DFT results

Compound	System	Method	Remark	Result
non-crystalline GeO2	reaction Ge-O + HCl → Ge-Cl + H-O of one molecule with one Ge-O bond, at one 1.75 Å bond picked for a low transition state, with the attacked Ge bonded to 4 O, and the leaving O to 2 Ge at an angle of 119° to the bond	transition-state theory on r²SCAN+rVV10	not checked against measurements; a learned potential made the glass; other bonds change too; the highest of 3 saddles; rough, as the saddle's unstable mode wasn't resolved; a higher saddle may lie on the way; no tunnelling or back reaction	log₁₀ A (pre-exponential factor A in s⁻¹, with zero-point correction, 900 °C) 11.3
non-crystalline GeSe	reaction Ge-Se + HCl → Ge-Cl + H-Se of one molecule with one Ge-Se bond, at one 2.43 Å bond picked as typical, with the attacked Ge bonded to 2 Se and 1 Ge, and the leaving Se to 2 Ge at an angle of 104° to the bond	transition-state theory on r²SCAN+rVV10	not checked against measurements; a learned potential made the glass; the attacked bond doesn't fully break; no tunnelling or back reaction	log₁₀ A (pre-exponential factor A in s⁻¹, with zero-point correction, 25 °C) 13.9; decadic logarithm of the rate coefficient in s⁻¹ for a molecule in the site neighbouring the bond at 400 °C 8.5; log10 of the reaction rate per bond in s⁻¹ at 400 °C, in equilibrium with the gas at 1 bar -1.2; log₁₀ A (pre-exponential factor A in s⁻¹, with zero-point correction, 400 °C) 13.3; decadic logarithm of the rate coefficient in s⁻¹ for a molecule in the site neighbouring the bond at 900 °C 10.4; log10 of the reaction rate per bond in s⁻¹ at 900 °C, in equilibrium with the gas at 1 bar 1.8